formula  space group  case  functional  result  experiment
La2HPO2  Cmcm  -  r²SCAN+D4  ΔE_f -2.51 eV atom⁻¹  -
HfO2  P42/nmc  -  DFT (PBEsol)  high-frequency dielectric constant ε_∞ 5.18; minimum optical phonon frequency at q = 0 77 cm-1; maximum zone-center phonon frequency with LO-TO splitting 702 cm-1; mean polar phonon frequency 81 cm-1  HfO2 (phase not stated): electronic permittivity = 4 (from refractive index squared)
BSO4F  P3  -  hybrid DFT (HSE06)  calculated electronic band gap 9.07 eV  -
GaSb3O6  P2_1  -  r²SCAN+rVV10  average volume per atom 15.9 Å3/atom  -
cesium trivanadate (CsV3O8)  P2_1/m  temperature: 300  Boltzmann equation in r²SCAN+U  orientation-averaged phonon thermal conductivity at room temperature from r²SCAN+U Boltzmann transport calculations 1.62 W/m·K; smallest principal value of the lattice thermal conductivity tensor at room temperature from the Boltzmann transport equation with r²SCAN+U 0.83 W/m·K; lattice thermal conductivity anisotropy κ_max/κ_min at room temperature (r2SCAN+U, BTE) 2.53; average frequency-normalised phonon broadening at room temperature at the r2SCAN+U level 2.5 %; fraction of the lattice thermal conductivity from wave-like tunneling at room temperature in r2SCAN with a Hubbard U correction 18 %  -
ordered SnSe0.5S0.5(001)  Pmc2_1  -  DFT (r2SCAN)  surface energy γ 0.13 J m-2  -
InAsTe3  C2/m  -  r²SCAN+rVV10  shear modulus 13 GPa; Young's modulus E 34 GPa  -
GdNbO3  P2_1  -  DFT (r2SCAN)  calculated electronic band gap 1.58 eV  -
ordered Hg0.5Cd0.5CO3  R-3  -  DD-r²SCANH with spin-orbit coupling  calculated electronic band gap 4.75 eV  -
WNiB  Pnma  -  Meep, on r²SCAN  contrast for dense lines and spaces on the mask 94.4 %; two-pitch best-focus delta of the mask 6.3 nm  -
MgGa2GeN4(100)  Cmc2_1  -  DFT (r2SCAN)  surface energy γ 1.71 J m-2  -
In2Sb2Te5  R-3m  -  r²SCAN+rVV10  ΔE_f -0.27 eV atom⁻¹  -